Simulation summary

| crystal | system | functional | remark | average out-of-plane polar cation–anion displacement in the bulk [Å] |
|---|---|---|---|---|
| ferroelectric orthorhombic (Pca2_1) Hf0.5Zr0.5O2(111) sandwiched between short-circuited Pt(111) electrodes | 6 cation planes thick, ordered alloy, fcc Pt strained to fit the film, abrupt single-domain model, polarization counted from cubic fluorite, with Al in place of all the outermost cations and 1/2 O removed for each outermost cation at its top interface, polarized away from the top interface | r²SCAN+rVV10 | not checked against measurements | 0.17 |
| ferroelectric orthorhombic (Pca2_1) HfO2(111) sandwiched between short-circuited Au(111) electrodes | 6 cation planes thick, fcc Au strained to fit the film, abrupt single-domain model, polarization counted from cubic fluorite | r²SCAN+rVV10 | not checked against measurements | 0.17 |
| MFM capacitor at 0 V (ferroelectric: tetragonal P4mm PbZr0.5Ti0.5O3 (001), both electrodes: Ni (001)) | 16 cation planes thick, ending in (Zr,Ti)O2 below and PbO above, ordered alloy, fcc Ni strained to fit the film, single domain, polarized away from the top interface | r²SCAN+rVV10 | not checked against measurements | 0.42 |
| shorted parallel-plate capacitor made of (0001)-oriented WZ Al0.67Sc0.33N and (111)-oriented, titanium-terminated TiN electrodes | 8 cation planes thick, ordered alloy with zigzag chains of the rarer cation, rock-salt TiN strained to fit the film, abrupt single-domain model, with Ta in place of the metal of the electrode's first plane at its top interface, polarized away from the top interface | r²SCAN+rVV10 | not checked against measurements | 0.50 |
| MFM capacitor at V = 0 (film: Pca21 Hf0.5Zr0.5O2 (001), both electrodes: W (110)) | 8 cation planes thick, ordered alloy, bcc W strained to fit the film, single domain, polarization counted from cubic fluorite, with Ga in place of all the outermost cations and 1/2 O removed for each outermost cation at its top interface, polarized toward the top interface | r²SCAN+rVV10 | not checked against measurements | 0.29 |
| shorted capacitor of polar (Pca21) Hf0.5Zr0.5O2 (001) on Ti-ended TiN(111) and under Au(111) | 8 cation planes thick, ordered alloy, rock-salt TiN and fcc Au strained to fit the film, abrupt single-domain model, polarization counted from cubic fluorite, polarized toward the top interface | r²SCAN+rVV10 | not checked against measurements | 0.29 |
| MFM capacitor at V = 0 (film: Pca21 HfO2 (001), both electrodes: Zr (0001)) | 8 cation planes thick, hcp Zr strained to fit the film, abrupt single-domain model, polarization counted from cubic fluorite | r²SCAN+rVV10 | not checked against measurements | 0.29 |